{"compound": "LaYO3", "space_group": "P6/mmm", "method": "DFT (r2SCAN)", "lattice constant a [Å]": 6.125, "lattice constant c [Å]": 6.340}
{"compound": "NiVLaP2(1 0 0) surface", "space_group": "No. 119", "system": "film 7.6 angstroms in thickness", "method": "optPBE-vdW", "work function [eV]": 3.98}
{"compound": "CuCaO2", "space_group": "No. 63", "system": "phosphorus-on-oxygen substitution (P(O)) (3-fold site), 1 out of 16", "method": "DFT (r2SCAN)", "lattice constant a [Å]": 3.376, "lattice constant b [Å]": 15.86, "lattice constant c [Å]": 3.846, "mean distance from the doped site to its 3 nearest neighbours [Å]": 2.153, "change in volume per atom [%]": 2.927}
{"compound": "Al2ZnW(1 0 0) surface", "space_group": "No. 119", "system": "film 5.5 angstroms in thickness", "method": "hybrid DFT (HSE06)", "work function [eV]": 4.35}
{"compound": "ScIrBi", "space_group": "F-43m", "system": "(110) surface, 9.0 Å film", "method": "vdW-DF3-opt1", "work function [eV]": 4.13}
{"compound": "DyNiIn2", "space_group": "Cmcm", "method": "DFT (PBEsol)", "net moment [μB/atom]": 1.20}
{"compound": "Cu2NiIr(1 1 0) surface", "space_group": "No. 99", "system": "film 5.5 angstroms in thickness", "method": "DFT (PBEsol)", "surface energy [J/m2]": 2.46}
{"compound": "Pb4SSe2Te", "space_group": "No. 160", "system": "neutral selenium-on-tellurium antisite defect (Se(Te)), 32-atom supercell", "method": "SCAN+rVV10", "remark": "doubtful: the cells may differ in a second way, such as a distortion that only some of them made, so their differences needn't come from the stated change", "computed widest gap near the Fermi level [eV]": 0.573, "computed gap between filled and empty levels [eV]": 0.573}
{"compound": "Ga3Rh2Sr2", "space_group": "No. 12", "system": "nickel-on-rhodium substitution (Ni(Rh)), 1 out of 8", "method": "hybrid DFT (HSE06)", "substitution energy [eV]": 1.01}
{"compound": "Ni14FeMo", "space_group": "No. 123", "system": "neutral iron-on-nickel antisite defect (Fe(Ni)) (site 4 of 5), 32-atom supercell", "method": "DFT (r2SCAN)", "density of states within about 0.4 eV of the Fermi level [states/eV per atom]": 0.956, "spin polarisation near the Fermi level [%]": -55.53, "net spin moment of the cell [μB]": 23.79, "largest spin moment on one atom [μB]": 3.267}
{"compound": "ZnNi2La2(1 0 0) surface", "space_group": "No. 71", "system": "film 8.6 angstroms in thickness", "method": "DFT (PBEsol)", "work function [eV]": 3.01}
{"compound": "VScO3(11-20) surface", "space_group": "No. 148", "system": "film 5.1 angstroms in thickness", "method": "hybrid DFT (HSE06)", "remark": "doubtful", "computed band gap [eV]": 0.72}
{"compound": "Al6Zn2Ni(10-10) surface", "space_group": "No. 189", "system": "film 6.0 angstroms in thickness", "method": "PBEsol+DMFT", "largest lasting moment of a d shell in the paramagnet [μB]": 0.043, "largest instantaneous moment of a d shell [μB]": 0.929, "mass enhancement of the quasiparticles": 1.015}
{"compound": "AlFe4Hf", "space_group": "No. 216", "system": "neutral iron vacancy (V(Fe)), 24-atom supercell", "method": "PBEsol+DMFT", "largest lasting moment of a d shell in the paramagnet [μB]": 0.957, "largest instantaneous moment of a d shell [μB]": 1.982}
{"compound": "SnBa2Te3", "space_group": "No. 15", "method": "hybrid DFT (HSE06)", "shortest distance between two atoms [Å]": 2.955}
{"compound": "HgCd4S3Te2", "space_group": "No. 8", "system": "neutral mercury-on-cadmium antisite defect (Hg(Cd)) (next to 3 S and 1 Te), 30-atom supercell", "method": "DFT (r2SCAN)", "mean outward shift of the defect site's first shell of neighbours [Å]": 0.022, "largest shift of a host atom [Å]": 0.052}
{"compound": "USi3(1 1 1) surface", "space_group": "No. 221", "system": "film 11.5 angstroms in thickness", "method": "LDA+SOC", "remark": "doubtful: it includes the strain energy of another functional's geometry", "surface energy [J/m2]": 1.75}
{"compound": "ZnRuBaP(1 0 0) surface", "space_group": "No. 129", "system": "film 7.9 angstroms in thickness", "method": "optB88-vdW", "work function [eV]": 3.01}
{"compound": "NbTa2P(0 1 0) surface", "space_group": "No. 63", "system": "film 9.6 angstroms in thickness", "method": "DFT (PBEsol)", "density of states within about 0.2 eV of the Fermi level [states/eV per atom]": 0.839}
{"compound": "AgNCO", "space_group": "No. 11", "system": "sulfur-on-oxygen substitution (S(O)), 1 out of 8", "method": "rVV10", "remark": "doubtful: it relaxed to a cell whose proportions differ from the given one's by over 8%", "substitution energy [eV]": 0.88}
{"compound": "Ge3SSeTe", "space_group": "P1", "system": "neutral Li interstitial, 36-atom cell, from the pure elements", "method": "r2SCAN+rVV10", "defect formation energy [eV]": -0.45}
{"compound": "Al2Cu2S3Se", "space_group": "No. 5", "method": "DFT (r2SCAN)", "lattice constant a [Å]": 11.87, "lattice constant b [Å]": 5.366, "lattice constant c [Å]": 5.371}
{"compound": "InAl2GaMg2O8", "space_group": "No. 8", "method": "MACE-MPA-0 (machine-learned potential)", "energy of formation [eV/atom]": -2.58}
{"compound": "ScAs", "space_group": "No. 194", "method": "vdW-DF2", "density of states within about 0.4 eV of the Fermi level [states/eV per atom]": 0.162}